First-principles data

| formula | space group | system | theory | remark | result |
|---|---|---|---|---|---|
| gas-phase dissociative electron attachment e⁻ + SnCl3(NMe2) → SnCl3⁻ + NMe2 | - | - | PBE0-D3(BJ)//ωB97X-D3(BJ) | not checked against measurements | 0 K thermochemical threshold energy -1.66 eV |
| single H-for-Al substitution in the surface plane of IrAl(110) with mixed Al/Ir termination | - | H sits at the side of the vacancy, whose formation is included | rev-vdW-DF2 | this method missed its lab check on pure metals | substitution energy (H taken from gaseous ½ H2, Al returned to solid Al) 2.76 eV; segregation energy relative to the equivalent site 4.4 Å below the surface (negative if this site is favored) -0.04 eV |
| amorphous SiO2 surface with OH at an areal density of 4.1 nm⁻² | - | B atom (bonded to 3 F, and to O of the surface) of intact adsorbed BF3, surface concentration Γ = 0.69 nm⁻² | HSE06 ΔSCF on r²SCAN+rVV10 geometries | its lab check passed, but had no case like this; one small patch, and a learned potential made the glass; the surface is metastable, as it has a lower form; at best metastable, as a reacted form is lower | boron 1s ionisation energy referred to the adsorbate-free surface's vacuum level after calibration against a single measured line 200.62 eV |
| diamond-structure Ge (Fd-3m) in which Si replaces 0.463% of the atoms (N_Si = 2.0×10²⁰ cm⁻³) | - | periodically doped with neutral impurities, r2SCAN cell parameters from before doping, excluding SOC, CB edge read at the L point | r²SCAN | not checked against measurements | energy of the zone-centre electron valley measured from the conduction-band edge, without doping -0.062 eV; Gamma-valley energy shift with respect to the CB edge due to doping 0.006 eV; undoped-host conduction valley offset from the CBM at 0.81 along Γ→X 0.346 eV; (E_Δ − E_c)_doped − (E_Δ − E_c)_undoped for the conduction valley at k = 0.81 ΓX -0.004 eV |
| ZrO2 (polar orthorhombic, Pca2_1) co-doped with Gd on 6.25% and Sc on 6.25% of cation sites, with charge-compensating vacancies on 3.12% of the O sublattice | - | zero stress, one Zr28Gd2Sc2O62 special quasirandom structure (SQS) | r²SCAN | a more distorted form of the stress-free polar phase is lower | ε_r^S (static, mean) 26.9; clamped static relative permittivity along a (long axis) 22.0; ε_22(0), electronic plus ionic, at fixed strain 26.6; clamped static relative permittivity along the polar axis c 32.1 |
| hexafluorobutadiene adsorbed on Ge(100)-(2×1), with one H on each dimer atom | - | 0.78 intact molecules per nm² | r²SCAN+rVV10 | not checked against measurements; at best metastable, as a reacted form is lower in r2SCAN+rVV10 | E_slab+ads − E_slab − E_ads,free -0.35 eV |
| 4H-SiC | P63mc | B on C's site next to a vacancy of Si, 4H polytype, charge -3, on the Si site with 4 C at 1.88 to 1.89 Å and the C site with 4 Si at 1.88 to 1.90 Å | r²SCAN | - | average Bader charge of 3 Si atoms 2.4 Å from the defect center 2.56 e; average Bader charge of 3 C atoms 2.5 Å from the defect center -2.60 e; average Bader charge of 6 Si atoms 3.2 Å from the defect center 2.74 e; average Bader charge of 3 Si atoms 3.8 Å from the defect center 2.73 e |
| perovskite-type SrTiO3 in which zirconium replaces 1 of the titanium atoms in 4 formula units | - | (001) epilayer with -2% biaxial strain, sp. gr. P4 | GGA-PBEsol | not checked against measurements; for one orientation of the dopants | strain energy E_strain relative to the zero-stress cell 19.4 meV per formula unit; average biaxial stress (+ tensile, − compressive) -3.9 GPa |
| Ru (0001), bare | - | reaction Ti(NMe2)4 → Ti(NMe2)3* + NMe2* (Ti(NMe2)4 = tetrakis(dimethylamido)titanium) at a full inhibitor layer of butanethiol (bound by BuSH → C4H9S* + ½ H2; 5.7 per nm²), less one molecule per cell,, surface cell area 1.57 nm² | r²SCAN+rVV10 | not checked against measurements; from a constrained structure, not a true saddle | TS energy relative to separated reactants 4.51 eV; activation barrier from the adsorbed state 5.14 eV; shift of the transition-state energy by the inhibitor, inhibited less uninhibited surface, each at its best site 7.50 eV |
| hydrogenated amorphous SiCN with 39 atomic percent hydrogen (simulated as Si36N22C28H54) | - | reaction Si-C + CH3OH → Si-OCH3 + H-C of one molecule with one Si-C bond, for a single 1.89 Å bond selected for a low-lying final state, target Si attached to 1 H, 1 N and 2 C, leaving C to 1 H and 3 Si at 90°, 110° and 146° to the bond | rev-vdW-DF2 on r²SCAN+rVV10 geometries | not checked against measurements; the glass is a bond-switching model | energy of the molecular precursor state relative to the gas-phase molecule plus the empty glass -0.58 eV |
| Al(N(CH3)2)2(iPr-amd) adsorbed on Al-terminated θ-CuAl2(001) | - | iPr-amd: N,N'-diisopropylacetamidinate | rev-vdW-DF2 | this method missed its lab check on binding energies | harmonic free energy of adsorption at 10 Pa and 200 °C -0.36 eV; harmonic free energy of adsorption at 10 Pa and 300 °C 0.01 eV; harmonic free energy of adsorption at 10 Pa and 400 °C 0.38 eV |
| the gas-phase abstraction WCl6 + CH3 → WCl5 + CH3Cl | - | - | ωB97M-V//ωB97X-D3(BJ) | this method missed its lab check on transition metals' reaction enthalpies; strong spin-orbit coupling is left out | enthalpy change of the reaction at 298 K -163.9 kJ mol⁻¹; Gibbs free energy change for the reaction at 100 °C and 1 bar -175.0 kJ mol⁻¹; Gibbs free energy change for the reaction at 200 °C and 1 bar -177.3 kJ mol⁻¹; Gibbs free energy change for the reaction at 300 °C and 1 bar -179.3 kJ mol⁻¹; Gibbs free energy change for the reaction at 400 °C and 1 bar -181.1 kJ mol⁻¹ |